α-Al2O3 (R-3c), Y on Al's site next to Zr on Al's site, charge -1, spin 1, about C1 symmetry, nucleus: Zr with 6 O at 2.09 to 2.22 Å, part of the defect and with the most spin / DD-PBE0 on HSE06 geometries (remark: hardly checked against measurements for such a metal; much of the isotropic part may be the PAW potential's error; the isotropic part is numerically unsure by about 3 MHz; the orbital term is left out, and may be large; the isotropic part lacks core polarization) / isotropic ⁹¹Zr hyperfine coupling a 82.1 MHz
beta-Ga2O3 (C2/m), Ca on Ga's site next to Ge on Ga's site, in its lowest form at each charge / DD-r2SCAN (remark: not checked against measurements) / relaxation volume (charge +1, Fermi level at the valence band top) 12.2 Å³ / relaxation volume (charge +1, Fermi level at the conduction band bottom) 19.3 Å³
α-quartz SiO$_2$(10$\bar{1}$0) with 7.6 × 10¹⁴ vicinal silanols cm⁻², etch step (*O)Si(OH)3 + H2O(g) + H2O(g) → *OH + H2O(g) + Si(OH)4(g) (H2O breaking the last Si-O back bond, with a second H2O as the proton's relay; once the site has reacted with 2 H2O), 1.31 nm² supercell / RPBE//r2SCAN+rVV10 (remark: not checked against measurements) / co-adsorption energy of both molecules before reaction (negative if bound) -0.61 eV / reaction energy (from the separated reactants to the separated products, at the best site found) -0.11 eV
reactant complex of the gas-phase oxidative addition CuCp + CH3OH → CuH(CH3O)Cp, multiplicity = 1 / PBE0-D3(BJ)//ωB97X-D3(BJ) (remark: not checked against measurements) / enthalpy at 298 K relative to the separated reactants -86.4 kJ/mol
baddeleyite-type HfO$_2$, Ca$_{\mathrm{Hf}}$-S$_{\mathrm{O}}$ complex, charge +1, spin 1/2, on the O site with 3 Hf at a mean 2.08 Å, about C1 symmetry, nucleus: O with 3 Hf at 2.04 to 2.13 Å, 2.62 Å from the atom with the most spin / PBEsol on HSE06 geometries (remark: this charge is never the stable one) / isotropic ¹⁷O hyperfine coupling a -8.60 MHz / axial ¹⁷O hyperfine coupling b (A∥ = a + 2b) -6.22 MHz / quadrupole coupling eQVzz/h of ¹⁷O 0.77 MHz / net spin on the atom (in its Voronoi cell) 0.042 electrons
bare Mo(110), one impact of a neutral 50 eV Ar atom, incident at 55° from the normal, on a line that passes 1.28 Å from Mo at the top and 1.59 Å from Mo at the top, slab at 0 K, depths below the host's highest atom, negative above it / r2SCAN molecular dynamics (remark: one trajectory, not a mean) / kinetic energy of the projectile (at 0.8 fs) 50.00 eV / kinetic energy of the projectile (at 5 fs) 50.01 eV / kinetic energy of the projectile (at 9.2 fs) 49.99 eV / kinetic energy of the projectile (at 13.4 fs) 49.88 eV / kinetic energy of the projectile (at 17.6 fs) 49.59 eV / kinetic energy of the projectile (at 21.8 fs) 49.11 eV
clean NiAl(110), ordered monolayer of the alkyne C14H26 (R-C≡CH → RCC* + ½ H2, R = dodecyl) / r2SCAN+rVV10 on rev-vdW-DF2 geometries (remark: not checked against measurements; a small difference, which magnifies errors) / reaction energy per added molecule (on going from 3.46 to 4.33 per nm², negative if favourable) -3.0 eV
chlorine substituting for silicon at the coincidence interface of B20-structure CoSi(001) with ruthenium (0001), Γ = 1/0.96 atoms/nm², 5:15 interface supercell, twisted by 11.6°, Ru lattice strained 2.5% and -1.4% / r²SCAN (remark: not checked against measurements; an idealized interface, with no sites tried inside the Ru; r2SCAN probably overstates its magnetism; may not be fully relaxed; the host has moments that may be an artifact; the interface was relaxed in a higher electronic state) / segregation energy from a substitutional site in bulk CoSi (negative if bound) (most stable site) -1.71 eV
intermetallic ScAl (Pm$\bar{3}$m), Nb diffusion via vacancies, substitutional on the Al site, paired with an Al vacancy, chemical potentials limited by the elemental phases or spontaneous vacancy formation, competing compounds neglected / RPBE on r2SCAN geometries (remark: the same calculation in r2SCAN missed its lab check; the whole cell distorts, so it may depend on the cell's size; an upper bound; diffusion in real samples may be far faster) / activation energy of diffusion with equilibrium vacancies (Sc-rich) 3.08 eV / activation energy of diffusion with equilibrium vacancies (Al-rich) 3.95 eV
amorphous InGaZnO4, metal with a share of the trapped electrons at an O vacancy holding one H (charge -1; with two electrons trapped on metals) / HSE06 ΔSCF on r2SCAN geometries (remark: not checked against measurements; a learned potential made the glass; without the cell's charged background, about 0.2 eV higher per unit of positive charge; most sites may ionize in a larger cell; some sites aren't minima in HSE06; some sites include a lasting rearrangement of the glass; most sites are probably less stable than at charge +1) / core-level In 3d binding-energy shift (relative to its element's mean in the defect-free film, mean over 50 sites where that is In) -0.53 eV / core-level In 3d binding-energy shift (relative to its element's mean in the defect-free film, lowest of 50 sites where that is In) -1.30 eV / core-level In 3d binding-energy shift (relative to its element's mean in the defect-free film, highest of 50 sites where that is In) 0.42 eV / core-level In 3d binding-energy shift (relative to its element's mean in the defect-free film, mean over the 14 sites where it's bonded to 3 O) -0.41 eV / core-level In 3d binding-energy shift (relative to its element's mean in the defect-free film, mean over the 22 sites where it's bonded to 4 O) -0.62 eV / core-level In 3d binding-energy shift (relative to its element's mean in the defect-free film, mean over the 4 sites where it's bonded to 4 O and 1 H) -0.60 eV
amorphous InZnO_x (In/Zn = 1/2), Zn atom (bonded to 4 O; 3.38 Å from the defect) at an O vacancy holding one H (charge +1; as H on metal; the missing O was bonded to 4 Zn; nearest metals Zn at 1.8 Å, Zn at 1.8 Å, Zn at 2.0 Å, Zn at 2.4 Å and Zn at 3.1 Å) / r²SCAN (remark: not checked against measurements; a learned potential made the glass; without the cell's charged background, about 0.2 eV higher per unit of positive charge; with the core hole its sign may differ) / initial-state Zn 1s binding-energy shift (relative to its element's mean in the defect-free film) -0.23 eV / initial-state Zn 1s binding-energy shift (relative to the same atom without the defect) 0.04 eV
CCC adsorbed on Al/Cu-terminated η2-CuAl(001) (axes b < c < a) / r2SCAN+rVV10//rev-vdW-DF2 (remark: the same calculation in rev-vdW-DF2 missed its lab check) / formation energy (against CH4(g) and H2(g)) 7.20 eV
layered hexagonal phase of AlN containing beryllium at 8.33% and titanium at 8.33% of the cation sites, constrained to stay flat, stress-free, Al$_{40}$Be$_4$Ti$_4$N$_{48}$ SQS supercell, one configuration / HSE06 on r2SCAN+rVV10 geometries (remark: not checked against measurements) / highest filled level relative to the wurtzite phase's (aligned at the anions) 1.09 eV / lowest empty level relative to the wurtzite phase's (aligned at the anions) 0.21 eV
diffusion of the interstitial C along the coincidence interface of Al3Sc(111) with N-terminated TiN(111), domain-matched at 1:4 surface unit cells, 0° twist, TiN carrying strains of -3.4% and -3.4% / GGA-PBEsol (remark: the same calculation in r2SCAN missed its lab check; an idealized interface) / segregation energy from the same defect in bulk Al3Sc (negative if bound) -0.10 eV
(110) ZnF$_2$, top Zn atom (originally bonded to 5 F) carrying 2 CH3COO (the surface has 2 F fewer), surface unit cell of 1.65 nm² / r2SCAN+rVV10 (remark: a state may be metastable) / Bader charge of the Zn atom 1.50 e / total Bader charge of the ligands -1.32 e / outward displacement of the Zn atom 0.14 Å / length of the Zn atom's shortest bond to the surface 2.03 Å / number of the Zn atom's remaining bonds to the surface 4
gallium arsenide GaAs (F$\bar{4}$3m), Au_Ga at the Ga core of the 30° Shockley partial dislocation, Burgers vector 1/6⟨112⟩, line along ⟨110⟩, glide plane (111), core structure: glide set, with its core atoms paired along the line, one defect per 16.0 Å of line / dielectric-dependent r2SCAN hybrid on r2SCAN geometries (remark: the same calculation in r2SCAN missed its lab check in Si) / binding energy to the dislocation (positive if they attract, Fermi level at mid-gap, charge 0 at the core and -1 in the bulk) 1.11 eV
bixbyite In2O3 (Ia-3), C on O's site next to Ga on In's site, charge +3, spin 1/2, on the In site with 6 O at a mean 2.19 Å, about C1 symmetry, nucleus: In with 5 O at 2.09 to 2.20 Å, with the most spin / HSE (remark: probably depends on the cell's size; the isotropic part lacks core polarization) / principal ¹¹⁵In hyperfine value (smallest in size) 799 MHz / principal ¹¹⁵In hyperfine value (middle in size) 800 MHz / principal ¹¹⁵In hyperfine value (largest in size) 839 MHz
the reaction Zr(CH3)Cl3* → ZrCl3* + CH3* on Al-terminated D023-ZrAl3(110) / rev-vdW-DF2 (remark: this method missed its lab check; the saddle has no imaginary mode on a rigid slab) / activation barrier from the adsorbed reactant 0.68 eV
cyclo-C(CHO)CHCHCHCH adsorbed on Rh(100) / optB88-vdW//rev-vdW-DF2 (remark: the same calculation in rev-vdW-DF2 missed its lab check) / formation energy (against H2O(g), CH4(g) and H2(g)) 4.70 eV
amorphous InZnO_x (In/Zn = 1/3), O atom (bonded to 1 In and 3 Zn; to 2 In and 2 Zn without the defect; 2.68 Å from the defect) at an O vacancy (charge +2; the missing O was bonded to 4 Zn; nearest metals Zn at 1.5 Å, Zn at 1.9 Å, Zn at 2.8 Å, Zn at 2.9 Å and Zn at 3.0 Å) / HSE06 on r2SCAN geometries (remark: such values missed their lab check; a learned potential made the glass; includes a lasting rearrangement of the glass) / quadrupole coupling C_Q of ¹⁷O -3.10 MHz
Ag segregant at the O-terminated Ir(111)/SiO$_2$(0001) coincidence interface (SiO$_2$ as α-quartz), areal solute density 1/0.83 nm⁻², commensurate 13:4 surface cells, θ = 13.9°, ε(SiO$_2$) = -0.4%, -0.4% / RPBE (remark: not checked against measurements; an idealized interface, with no sites tried inside the SiO2; the partner has distorted) / segregation energy from a substitutional site in bulk Ir (negative if bound) (most stable site) -1.61 eV
F-43m InSb containing 4.5×10²⁰ cm⁻³ of Se_Sb defects (3.12% of Sb sites), without spin-orbit coupling, r2SCAN+rVV10 cell size and shape kept as before doping, periodically spaced neutral dopants / TASK on r2SCAN geometries (remark: not checked against measurements) / theoretical band gap of the undoped host 0.403 eV
Cu(100) (clean surface), ordered monolayer of the alkyne C12H5F17 (R-C≡CH → RCC* + ½ H2, R = 1H,1H,2H,2H-perfluorodecyl), molecules packed at 3.16 per nm², 1 to a cell / r2SCAN+rVV10 on rev-vdW-DF2 geometries (remark: not checked against measurements) / reaction energy per molecule (from the uncoated surface and the gas, negative if favourable) -2.31 eV / work function of the uncoated surface 4.66 eV
Pt(111) (clean surface), ordered monolayer of the phosphonic acid C11H25O4P (R-PO(OH)2 → RPO3H* + ½ H2, R = 11-hydroxyundecyl) / r2SCAN+rVV10 on rev-vdW-DF2 geometries (remark: not checked against measurements; a small difference, which magnifies errors; at one density or more, includes a rearrangement of the surface) / reaction energy per added molecule (on going from 4.28 to 5.00 per nm², negative if favourable) -2.4 eV